Calculated properties

crystal, symmetry, system, theory, remark, result
InGaZnO4 (amorphous), -, "O atom (neighbours Ga at 1.81 Å (which has 4 O), Zn at 1.96 Å (4 O), Zn at 1.96 Å (4 O); 2.81 Å from the defect) at an O vacancy (charge 0; the missing O was bonded to 1 In, 1 Ga and 2 Zn; nearest metals In at 1.7 Å, Ga at 1.7 Å, Zn at 2.4 Å, Zn at 2.8 Å and In at 3.6 Å)", r2SCAN, not checked against measurements; a learned potential made the glass; with the core hole its sign may differ, "O 1s binding energy shift without final-state effects, relative to the O average in the defect-free film -0.62 eV; O 1s binding energy shift in the initial-state approximation, relative to the same atom without the defect -0.60 eV"
α-cristobalite SiO2(101) with 4.9 single silanols per nm², -, "loss peak (mostly the O-H stretch of OH bonded to Hf; the lower in wavenumber of 2 such) in the infrared difference spectrum (after less before, reacting groups only, field normal to the surface, 20 cm-1 line width) of the step Hf-O-H* + HfCl4 → Hf-O-HfCl3* + HCl (earlier: HfCl4 binds at O-H and loses Cl as HCl, then H2O replaces the grafted group's Cl with OH, releasing HCl (three times)), 1.6 nm² cell", r²SCAN+rVV10, not checked against measurements; the product may have lower forms, "lost infrared intensity, normalised to one cell and quoted for a single line of matching height 18 km/mol"
gas-phase reaction Al(CH2CHCH2)I2 → AlI2 + CH2CHCH2, -, -, PBE0-D3(BJ), not checked against measurements, ΔrH(298 K) 249.9 kJ mol⁻¹; entropy change on reaction at a temperature of 298 K and a pressure of 1 bar 168 J/(mol K)
H/Si(001)-(2×1) (fully covered apart from the reacting sites), -, "band of the symmetric Si-H stretch of SiH3 bonded to Ge (one mode per cell) at the reacting site after the step SiH3CH3(g) → SiH3* + CH3* (at neighbouring atoms of two dimers in one row (bare Ge and bare Ge)), 2.4 nm² cell", PBEsol, the product may have lower forms, harmonic frequency 2127 1/cm
gas-phase bond cleavage in ZnF2⁻ yielding ZnF + F⁻, -, -, ωB97M-V//ωB97X-D3(BJ), not checked against measurements, ΔE_diss(0 K) 2.69 eV
gaseous CoI(CO)2, -, name: dicarbonyliodocobalt, ωB97X-D3(BJ), -, zero-point energy 0.429 eV; harmonic wavenumber of the lowest-frequency vibration 34 1/cm; largest harmonic wavenumber 2231 1/cm
bare Cu(111), -, "reaction RuO4 → RuO3* + O* at a full inhibitor layer of benzotriazole (bound by benzotriazole → C6H4N3* + ½ H2; 4.7 per nm²), less one molecule per cell,, 1.48 nm² cell", r²SCAN+rVV10, "not checked against measurements; from a constrained structure, not a true saddle; its electronic state is in doubt; the inhibitors move aside, over an unknown barrier; the top may be a constrained point on the way into the layer", "ETS relative to the separated reactants -0.54 eV; ΔETS = ETS(with inhibitor) − ETS(without inhibitor), best site on each surface 2.26 eV"
pristine (0001) facet of α-phase Al2O3, -, "F atom (in F4W; bonded to W; one of 3 alike) of reacted WF6 (split into F4W (on Al and O) and 2 × F (on Al)), coverage 0.73 per nm²", PBEsol ΔSCF on r²SCAN+rVV10 geometries, "its lab check passed, but had no case like this; other products may be lower; less sure, as electrons probably drifted into a level that the hole pulls down", F 1s XPS peak position on a binding-energy scale zeroed at the adsorbate-free surface's vacuum level and calibrated with one measured line 690.48 eV
0.25 ML O(fcc)/Ir(111)-(2×2), -, "C atom (in CH3Cl2Si; bonded to 3 H and Si) of reacted SiMeCl3 (split into CH3Cl2Si (on Ir and O) and Cl (on Ir)), coverage 0.98 per nm²", PBEsol ΔSCF on r²SCAN+rVV10 geometries, "its lab check passed, but had no case like this; other products may be lower", C 1s core-electron binding energy (CEBE) from EF on a scale anchored to one measured line 283.81 eV
gaseous InCl2Br, -, name: bromodichloroindium, ωB97M-V//ωB97X-D3(BJ), -, In 5s component of the MO hosting the attached electron after geometry relaxation of the anion 39 %; Cl 3p component of the MO hosting the attached electron after geometry relaxation of the anion 21 %; In 5p component of the MO hosting the attached electron after geometry relaxation of the anion 20 %; Br 4p component of the MO hosting the attached electron after geometry relaxation of the anion 13 %; share of the attached electron's orbital in the relaxed anion not accounted for by the isolated atoms' occupied shells 6 %; r_rms of the extra electron's orbital in the relaxed anion 2.2 Å
free pair of neutral carbon and palladium atoms, -, "lowest electronic state found, classical scattering by the repulsive part of the potential, by centre-of-mass energy", scalar-relativistic MP2, not checked against measurements, momentum-transfer cross section at 100 eV 2.33 Å²; momentum-transfer cross section at 300 eV 1.44 Å²; momentum-transfer cross section at 1000 eV 0.707 Å²; momentum-transfer cross section at 3000 eV 0.310 Å²
amorphous Si3N4 with 4.3 NH2 and 4.3 NH per nm², -, "reaction N-H* + Ru(tmm)(CO)3 → N-Ru(CO)3(tmm·H)* (Ru(tmm)(CO)3 = tricarbonyl(trimethylenemethane)ruthenium) at a full inhibitor layer of benzoic acid (bound by PhCOOH + NH2* → C7H5O2* + NH3; 4.3 per nm²), less one molecule per cell,, 1.16 nm² cell, gas at 10 Pa", transition-state theory on HSE06-D3(BJ)//r²SCAN+rVV10, "not checked against measurements; from a constrained structure, not a true saddle; its edge-sharing tetrahedra may be unusually reactive; one patch of a glass that a learned potential made; the slab has a lower form; the true top may be higher; with estimated vibrations", log10 of the forward rate constant from the adsorbed state (s⁻¹) at 250 °C -15.9
"missing O atom with N added, near the boundary of amorphous HfO2 on amorphous In2O3", -, 1.0 Å into the amorphous HfO2 from interface 1, r2SCAN, one site in one model; shallow levels aren't counted; includes a wider rearrangement of the stack, most stable defect charge state with the Fermi energy at the amorphous In2O3 valence-band edge 4 e; stable charge state at the CBM of amorphous In2O3 -1 e
the reaction Rh(CH3)(CO)2* + H* → Rh(CO)2* + CH4* on Rh(211), -, -, harmonic transition-state theory on optB88-vdW//rev-vdW-DF2, the same calculation in rev-vdW-DF2 missed its lab check on barriers, "lg(kf/s⁻¹) at 200 °C, site-normalised, unit coverages 5.5; lg(kf/s⁻¹) at 300 °C, site-normalised, unit coverages 6.9; lg(kf/s⁻¹) at 400 °C, site-normalised, unit coverages 7.8; log10(k_rev/s⁻¹) at 300 °C, per site at unit coverages 5.8"
reaction MoH(Cp)* → MoH* + (Cp)* on Mo/N-terminated β-Mo2N(001), -, -, harmonic transition-state theory on r²SCAN+rVV10//rev-vdW-DF2, "the same calculation in rev-vdW-DF2 missed its lab check on barriers; only an estimate, as no saddle converged", "decadic logarithm of the forward rate coefficient in s⁻¹ at 200 °C -3.4; decadic logarithm of the forward rate coefficient in s⁻¹ at 300 °C -0.6; decadic logarithm of the forward rate coefficient in s⁻¹ at 400 °C 1.4; log10(k_rev/s⁻¹) at 300 °C, per site at unit coverages 8.5"
Sr2N (strontium subnitride), R-3m, r2SCAN structure, LAK, "without dispersion, so weakly bound layers or chains may lie too far apart", "specific Sharvin conductance, (0001) plane 0.0717 ×10¹⁵ S/m²; specific Sharvin conductance, (10-10) plane 0.249 ×10¹⁵ S/m²; specific Sharvin conductance, (11-20) plane 0.251 ×10¹⁵ S/m²; specific Sharvin conductance, (10-11) plane 0.247 ×10¹⁵ S/m²"
bare Ru(0001) slab, -, "reaction MoO2Cl2 → MoO2Cl* + Cl* at a full inhibitor layer of butylphosphonic acid (bound by BuPO3H2 → PC4H10O3* + ½ H2; 5.7 per nm²), 1.57 nm² cell, gas at 10 Pa", transition-state theory on r²SCAN+rVV10, "not checked against measurements; an inhibitor lifts off the surface, over an unknown barrier; includes a rearrangement of the surface; the inhibitors move aside, over an unknown barrier; the reference layer relaxed to a lower form; the top may be a constrained point on the way into the layer; with estimated vibrations", log10 of the reverse rate constant in s⁻¹ at 400 °C 11.8
Ge (germanium), -, "V_Ge defect, net spin 1 μB at charge -3 and 0 μB at charge -4", HSE06, -, configuration-coordinate difference ΔQ between the q = -3 and q = -4 equilibrium geometries 1.98 amu^½ Å; maximum atomic displacement between charge states -3 and -4 0.09 Å
"P42/nmc-phase Hf0.5Zr0.5O2 whose cation sites are 6.25% Sc and whose O sites are 1.56% vacant, the vacancies compensating the dopant", -, "clamped to the polar phase's (111) plane at -1% biaxial strain, in its own lowest orientation, one quasi-random Hf15Zr15Sc2O63 cell", LDA, not checked against measurements, average ion-clamped dielectric constant ε∞ 5.38
neutral hydrolysis of the B-F bond of [B(OH)2F-F]⁻ in water, -, "3 further explicit waters, in pure water, dissociative path", B3LYP-D4/C-PCM, this method missed its lab check, ΔG(lower → upper point) at T = 25 °C using the barrier-determining pair from ωB97M-V 48.3 kJ mol⁻¹
"Rh(acac) + NH3 → RhH(acac)(NH2) (oxidative addition, gas phase)", -, acac: acetylacetonate, CCSD(T)//ωB97X-D3(BJ), the same calculation in ωB97M-V missed its lab check on transition metals' reaction enthalpies; a ground state's spin is unsure, ΔrH(298 K) -99.0 kJ mol⁻¹
free-standing (-101) slab of monoclinic (P21/c) HfO2 with 8 cation layers, -, with 3 NH3 taken up on each face per 35 Å² cell, r²SCAN+rVV10, not checked against measurements; some molecules are loosely bound and turn easily; sensitive to the arrangement of H, percentage change from bulk in the separation of cation layers 7 and 8 (labelled from the surface whose vacuum level is higher) -2.3 %
an isolated pair of neutral Mn and Hf atoms, -, "lowest electronic state found, spin-unrestricted", scalar-relativistic r²SCAN, "spin-contaminated, so the true ground state's may differ", difference between the numbers of majority- and minority-spin electrons at 1.6 Å 1; difference between the numbers of majority- and minority-spin electrons at 1.8 Å 1; difference between the numbers of majority- and minority-spin electrons at 2 Å 3
reaction AlH(N(CH3)2)2* → Al(N(CH3)2)2* + H* on Al-terminated RuAl(100), -, -, r²SCAN+rVV10//rev-vdW-DF2, this method puts whole depositions too far uphill, "surface reaction energy ΔE, each adsorbate in its own cell 1.25 eV"
the gas-phase protolysis Ir(acac)(cod) + CH3OH → Ir(CH3O)(cod) + Hacac, -, "Hacac: acetylacetone (enol), acac: acetylacetonate, cod: 1,5-cyclooctadiene", collision-limit rate theory on r²SCAN-D4//ωB97X-D3(BJ), "the same calculation in ωB97M-V missed its lab check on rates; no saddle was found, and the real rate may be far lower", upper-bound log₁₀[k∞(100 °C)/(cm³ molec⁻¹ s⁻¹)] -27.7; upper-bound log₁₀[k∞(200 °C)/(cm³ molec⁻¹ s⁻¹)] -23.4; upper-bound log₁₀[k∞(300 °C)/(cm³ molec⁻¹ s⁻¹)] -20.6; upper-bound log₁₀[k∞(400 °C)/(cm³ molec⁻¹ s⁻¹)] -18.6
the reactant complex of the gas-phase abstraction Cu(acac)2 + CH3 → Cu(CH3C(O)CHC(CH2)O)(acac) + CH4, -, triplet; acac: acetylacetonate, ωB97X-D3(BJ), -, S − S(separated reactants) at 298 K and 1 bar -116.0 J/(mol K); internuclear distance R(Cu–C) of the additional bond between the two reactant fragments 2.53 Å; Mayer bond order (MBO) of the additional Cu–C bond linking the reactants 0.18; total Hirshfeld charge of the reactant 1 fragment -0.02 e; integrated spin density on the atoms of reactant 1 1.14
amorphous Al2O3 between W(110) electrodes, -, O atom (bonded to 3 Al at 1.79 to 1.82 Å; 3.5 Å into the amorphous Al2O3 from the electrode's outer plane) in a stack, LAK ΔSCF on r²SCAN geometries, "atoms' shifts narrowly missed their lab check; one small model of the interface; the stack has a lower, rebuilt form; the oxide's binding energies are probably too high", BE(O 1s) from the Fermi level after calibration against a single measured line 531.38 eV
gaseous [InI3]2, -, name: indium triiodide dimer, binary-encounter-Bethe (BEB) theory on Hartree-Fock orbitals with an ωB97M-V threshold, not checked against measurements, Maxwellian electron-impact ionization rate coefficient at Te = 2 eV 1.5e-15 m³/s; Maxwellian electron-impact ionization rate coefficient at Te = 3 eV 1.2e-14 m³/s; Maxwellian electron-impact ionization rate coefficient at Te = 5 eV 6.9e-14 m³/s; Maxwellian electron-impact ionization rate coefficient at Te = 10 eV 3.1e-13 m³/s
GaN (gallium nitride), -, "Se_N defect, charge +1, no free-carrier scattering, averaged over directions", r²SCAN + T-matrix and Boltzmann transport, this method missed its lab check on dopants that give free carriers; the defect's scattering is probably a little low, critical defect concentration for a 10% drop in κL at 300 K 6.6e+18 per cm³; critical defect concentration for a 50% drop in κL at 300 K 1.1e+20 per cm³
clean Si(001)-(2×1) under −3.0% biaxial strain, -, "reaction P (adatom) + Si (top layer) → P (top layer) + Si (adatom) (an adatom's exchange into the top layer), 2.22 nm² cell", HSE06-D3(BJ)//r²SCAN+rVV10, not checked against measurements, reaction energy ΔE 0.43 eV; ΔEr to the product at the lowest-energy site found 0.12 eV
"SiCl4 adsorbed on fluorinated bixbyite In2O3(111), with 10.1 F per nm²", -, "coverage 0.56 per nm², reacted: split into SiFCl2 (with F from the surface, on In and O) and 2 × Cl (on In), 2 Si-Cl bonds opened", HSE06-D3//r²SCAN+rVV10, not checked against measurements; one of several forms of this termination; other products may be lower, "ΔE_ads, reactive, from the gas phase (exothermic < 0) -2.16 eV"
"aqueous Si–O hydrolysis (cluster: Si(OH)3-OSiH3, model for: SiO2, reagent: H2O, assisting species: NH3)", -, "3 further explicit waters, etchant at 1 mol/L, associative path", ωB97M-V/SMD//B3LYP-D4, this method missed its lab check, ΔG‡ component at 25 °C from the electronic energy in vacuum -36.5 kJ mol⁻¹; continuum solvation contribution to the Gibbs energy of activation at 25 °C 21.2 kJ mol⁻¹; zero-point correction to the Gibbs free energy barrier at 25 °C 17.7 kJ mol⁻¹; thermal enthalpy contribution to the Gibbs free energy of activation at 25 °C -5.3 kJ mol⁻¹; −TΔS contribution to ΔG‡ at 25 °C 65.5 kJ mol⁻¹